DFT results

Task: estimate the DFT-r2SCAN result for Cu substituting for Ni in NbNi3Se4 [P-43m] (1 in 12).
Answer: substitution energy -0.13 eV